According to DFT-r2SCAN, ruthenium monosilicide (RuSi) (Pnma, No. 62) has a ΔEf of -0.58 eV atom⁻¹. Experimentally, RuSi (phase not stated) has a formation enthalpy of -15.9 kcal/mol (298 K). According to DFT-PBEsol, η-AuSn4 (Ccce) (+0.8% uniaxial strain along [001]) has a density of states N(E) averaged over approximately EF ± 0.2 eV of 0.448 states/eV per atom, a strain energy Es of 0.253 meV atom⁻¹ and an applied uniaxial stress (σ > 0 for tension) of 0.503 GPa. According to DFT-HSE06, Be2ZnCdSe4 (Pc, No. 7) has a lowest q = 0 optical phonon frequency ν_opt (minus sign if imaginary) of 54.77 cm-1. At the DFT-r2SCAN level, GePb2Si2C4Sn (P1) (+1% uniaxial strain along [001]) shows a strain energy Es of 1.088 meV atom⁻¹ and an applied uniaxial stress (σ > 0 for tension) of 2.147 GPa.